cubic zinc telluride, H at an interstitial site, net spin moment: 1 μB for charge 0, 0 μB for charge -1 | DD-r2SCAN (remark: one charge is never the lowest (negative U); one vibration describes it poorly; such values missed their lab check) | effective phonon energy ħΩ in charge state 0, along the 0/-1 configuration coordinate: 17 meV | electron–phonon coupling strength (Huang–Rhys factor) in charge state -1, from the geometry of charge state 0: 84 | effective phonon energy ħΩ in charge state -1, along the 0/-1 configuration coordinate: 21 meV
β-trisilicon tetranitride, complex formed by Mg substituting for Si and Ti substituting for Si, net magnetization 0 μB (q = 0), 1 μB (q = -1), metastable geometry for q = -1 | HSE06 hybrid DFT (remark: one vibration describes it poorly; such values missed their lab check) | effective phonon energy ħΩ in charge state 0, along the 0/-1 configuration coordinate: 93 meV | electron–phonon coupling strength (Huang–Rhys factor) in charge state -1, from the geometry of charge state 0: 87 | effective phonon energy ħΩ in charge state -1, along the 0/-1 configuration coordinate: 34 meV | emission FWHM at 0 K for electron capture in charge state 0: 0.57 eV
low quartz (silicon(IV) oxide), complex formed by Al substituting for Si and Sn substituting for Si, net spin moment: 1 μB for charge 0, 0 μB for charge -1 | r2SCAN meta-GGA (remark: the pair isn't bound at some charges; such values missed their lab check) | effective phonon energy ħΩ in charge state 0, along the 0/-1 configuration coordinate: 26 meV | relaxation energy in charge state -1, from the equilibrium geometry of charge state 0: 0.89 eV | electron–phonon coupling strength (Huang–Rhys factor) in charge state -1, from the geometry of charge state 0: 20 | effective phonon energy ħΩ in charge state -1, along the 0/-1 configuration coordinate: 32 meV | emission FWHM at 0 K for electron capture in charge state 0: 0.59 eV
rutile tin(IV) oxide (space group P42/mnm), Ca substituting for Sn, net spin moment: 3 μB for charge +1, 2 μB for charge 0 | DD-r2SCAN (remark: the spin is unsure; such values missed their lab check) | effective phonon energy ħΩ in charge state +1, along the +1/0 configuration coordinate: 28 meV | relaxation energy in charge state 0, from the equilibrium geometry of charge state +1: 1.33 eV | electron–phonon coupling strength (Huang–Rhys factor) in charge state 0, from the geometry of charge state +1: 36 | effective phonon energy ħΩ in charge state 0, along the +1/0 configuration coordinate: 32 meV | emission FWHM at 0 K for electron capture in charge state +1: 0.54 eV
rhombohedral lanthanum aluminium oxide, missing La atom, net spin moment: 2 μB for charge -1, 1 μB for charge -2 | HSE06 hybrid DFT (remark: such values missed their lab check) | effective phonon energy ħΩ in charge state -1, along the -1/-2 configuration coordinate: 20 meV | relaxation energy in charge state -2, from the equilibrium geometry of charge state -1: 1.22 eV | electron–phonon coupling strength (Huang–Rhys factor) in charge state -2, from the geometry of charge state -1: 42 | effective phonon energy ħΩ in charge state -2, along the -1/-2 configuration coordinate: 24 meV
anatase titanium(IV) oxide, Co substituting for Ti, net magnetization 3 μB (q = +2), 2 μB (q = +1), metastable geometry for q = +2 | DD-r2SCAN (remark: the same atoms are lower as another defect; such values missed their lab check) | effective phonon energy ħΩ in charge state +2, along the +2/+1 configuration coordinate: 35 meV | relaxation energy in charge state +1, from the equilibrium geometry of charge state +2: 1.07 eV | electron–phonon coupling strength (Huang–Rhys factor) in charge state +1, from the geometry of charge state +2: 24 | effective phonon energy ħΩ in charge state +1, along the +2/+1 configuration coordinate: 39 meV | emission FWHM at 0 K for electron capture in charge state +2: 0.53 eV